Simulation summary

CoZnOTe [R3m], (0001)-plane biaxial strain: +0.5% by SevenNet-l3i5 (machine-learned potential) → strain energy E_s 0.314 meV per atom, mean in-plane stress σ_∥ (positive = tensile) 0.603 GPa
Na3LiS4 [P-3m1], (0001)-plane biaxial strain: +1.2% by DFT-LDA → strain energy E_s 1.534 meV per atom, mean in-plane stress σ_∥ (positive = tensile) 1.068 GPa
wurtzite AlSb [P63mc], (10-10)-plane biaxial strain: -1% by PET-OMat-S (machine-learned potential) → strain energy E_s 1.842 meV per atom, mean in-plane stress σ_∥ (positive = tensile) -0.999 GPa
HfZrTi2O8 [C222], +1% biaxial strain in the (100) plane by r2SCAN meta-GGA → strain energy E_s 1.510 meV per atom, mean in-plane stress σ_∥ (positive = tensile) 2.070 GPa
Hf2SnSiO8 [Cmm2], (010)-plane biaxial strain: +1.5% by MACE-MPA-0 (machine-learned potential) → strain energy E_s 7.666 meV per atom, mean in-plane stress σ_∥ (positive = tensile) 7.030 GPa
GaAlP2 [Pmn21], +3% equibiaxial strain in (001), other strain components zero by GGA-PBEsol → strain energy E_s 20.31 meV per atom, mean in-plane stress σ_∥ (positive = tensile) 5.134 GPa
GeSi5N8 [Pm], (010)-plane biaxial strain: -0.5% by GGA-PBEsol → strain energy E_s 0.953 meV per atom, mean in-plane stress σ_∥ (positive = tensile) -2.648 GPa
Si2CGe [P3m1], +3% equibiaxial strain in (0001), other strain components zero by GGA-PBE (remark: doubtful) → strain energy E_s 19.63 meV per atom